Calculated properties

Sb4O5Br2 in P21/c
functional: r²SCAN+rVV10
theoretical least direct gap: 3.04 eV

ZnAlBS4 in No. 82, (103) facet
functional: r²SCAN+rVV10
surface energy: 0.69 J/m²

rubidium dysprosium oxide (RbDyO2) in No. 166
functional: hybrid DFT (HSE06)
remark: 4f levels left out
theoretical band gap: 5.08 eV

titanium iron cobalt silicide (TiFeCoSi) in No. 216
functional: DFT (r2SCAN)
volume: 11.6 Å³ per atom

yttrium telluride (YTe5) in No. 63, (010) facet
functional: r²SCAN+D4
surface energy: 0.11 J/m²

Tm-Zn compound Tm2Zn17 in No. 166
functional: phonons alone in PBEsol, at 300 K
mean free path of electrons at 300 K: 11.2 nm

Mg2Mn3Al in P63/mmc
functional: DFT (r2SCAN)
theoretical band gap: 0.00 eV

ZnMnSi2O6 in No. 15
functional: r²SCAN+U
shear modulus: 55 GPa
Young's modulus: 140 GPa

Ca3Fe2Zr2SiO12 in No. 142
functional: r²SCAN+U
formation energy: -3.13 eV per atom

AgNb2Te4 in C2/m
functional: r²SCAN+rVV10
density: 7.60 g/cm³
energy above competing phases: 33 meV/atom
cohesive energy: 4.25 eV/atom
states at Fermi level: 0.55 per eV per atom

calcium vanadium oxide (CaV3O8) in No. 12
functional: r²SCAN+U
lowest optical vibration: 88 cm⁻¹

In3SbTe2 in No. 139
functional: r²SCAN+rVV10
shear modulus: 26 GPa
Young's modulus: 68 GPa

potassium cerium manganese oxide (K2CeMnO4) in No. 10
functional: r²SCAN+U
density: 4.52 g/cm³
energy above competing phases: 49 meV/atom

EuYSi4N7 in No. 186
functional: DFT (r2SCAN)
depth of absorption at 30.4 nm by TDDFT: 20.6 nm
depth of absorption at 58.4 nm by TDDFT: 8.4 nm
reflectance at 30.4 nm by TDDFT: 1.65 %
reflectance at 58.4 nm by TDDFT: 13.3 %

strontium tin telluride (SrSn3Te4) in No. 166
functional: r²SCAN+rVV10
formation energy: -0.68 eV per atom

Pr3GaSe2 in Immm, temperature: 300, mass of: Ga, mass: 204.0
functional: Boltzmann equation in r²SCAN, with Ga's mass set to 204
remark: without scattering by electrons; metallic, and in good metals electrons carry most of the heat; the lattice part leaves out scattering by electrons, so may be too high
mean lattice thermal conductivity at 300 K by the Boltzmann equation in r2SCAN, with one element's mass changed: 10.48 W/(m K)
lattice thermal conductivity in its best direction at 300 K by the Boltzmann equation in r2SCAN, with one element's mass changed: 14.21 W/(m K)
lattice thermal conductivity in its worst direction at 300 K by the Boltzmann equation in r2SCAN, with one element's mass changed: 7.71 W/(m K)
ratio of the best direction's lattice thermal conductivity to the worst's at 300 K by the Boltzmann equation in r2SCAN, with one element's mass changed: 1.84
mean lattice thermal conductivity with one isotope of each element at 300 K by the Boltzmann equation in r2SCAN, with one element's mass changed: 10.81 W/(m K)
lattice thermal conductivity along a at 300 K by the Boltzmann equation in r2SCAN, with one element's mass changed: 9.52 W/(m K)

LiSiB in No. 216
functional: DFT (r2SCAN)
shear modulus: 143 GPa
Young's modulus: 308 GPa

silver tin telluride (AgSn2Te3) in No. 71
functional: DFT (r2SCAN)
shear modulus: 21 GPa
Young's modulus: 55 GPa

manganese cobalt germanide (MnCo3Ge2) in No. 51, (100) facet
functional: DFT (r2SCAN)
remark: perhaps lowered by a distortion
surface energy: 1.21 J/m²

KNiIO6 in No. 149
functional: Boltzmann equation in r²SCAN+U
share of the lattice thermal conductivity that is tunnelling between modes at 300 K by the Boltzmann equation in r2SCAN+U: 1.50 %
ratio of the best direction's lattice thermal conductivity to the worst's at 300 K by the Boltzmann equation in r2SCAN+U: 8.21
lattice thermal conductivity in its worst direction at 300 K by the Boltzmann equation in r2SCAN+U: 1.57 W/(m K)
mean width of the phonons, as a share of their frequency, at 300 K by the Boltzmann equation in r2SCAN+U: 0.96 %
mean lattice thermal conductivity at 300 K by the Boltzmann equation in r2SCAN+U: 9.13 W/(m K)
mean lattice thermal conductivity in r2SCAN+U at 300 K in grains of 50 nm: 5.5 W/(m K)

PbB2Se4 in Pmna
functional: a calculation of effective masses (r²SCAN on HSE06's structure, without spin-orbit coupling)
remark: or more
hole mass in the heaviest direction: 50 mₑ

CaSn2O4 in Imma
functional: hybrid DFT (HSE06)
theoretical band gap: 2.37 eV

lutetium zinc phosphide (LuZn3P3) in No. 194
functional: DFT (r2SCAN)
volume: 18.9 Å³ per atom

yttrium tungsten oxide (Y2W2O7) in No. 12
functional: derived from Berry phases for the Born charges (r²SCAN+U)
largest principal Born charge of W: 7.54 e

InSb3S6 in Cmc21
functional: Boltzmann equation in r²SCAN+rVV10
mean width of the phonons, as a share of their frequency, in r2SCAN with dispersion forces at 300 K: 17.1 %

ordered Mg0.5Zn0.5Te in No. 115
functional: hybrid DFT (HSE06)
formation energy: -0.82 eV per atom

Sb5Se8 in F-43m
functional: r²SCAN+rVV10
formation energy: -0.18 eV per atom

calcium beryllium nitride (CaBe2N2) in No. 140
functional: r²SCAN, Reuss's bound at 300 K
Reuss bulk modulus at 300 K by r2SCAN: 93.9 GPa

NaGaO2 in Pna21
functional: Boltzmann equation in the hybrid HSE06
share of the lattice thermal conductivity that is tunnelling between modes at 300 K by the Boltzmann equation in HSE06: 3.98 %
ratio of the best direction's lattice thermal conductivity to the worst's at 300 K by the Boltzmann equation in HSE06: 1.23
lattice thermal conductivity in its worst direction at 300 K by the Boltzmann equation in HSE06: 8.76 W/(m K)
mean width of the phonons, as a share of their frequency, at 300 K by the Boltzmann equation in HSE06: 1.76 %
mean lattice thermal conductivity in HSE06 at 300 K: 9.95 W/(m K)

barium copper antimonide (Ba3Cu4Sb4) in No. 12
functional: the Boltzmann equation for a metal (r²SCAN, scaled by Ziman's formula, with PBEsol's spin-orbit correction)
phonon-limited resistivity at 77 K by Ziman's formula in r2SCAN, with any correction for spin-orbit coupling: 23.80 μΩ cm

Pr-Cu-Sn compound PrCu2Sn2 in No. 139
functional: r²SCAN+rVV10
volume: 21.0 Å³ per atom

Tl-In compound TlIn3 in No. 221
functional: DFT (r2SCAN)
net magnetic moment: 0.00 μB per atom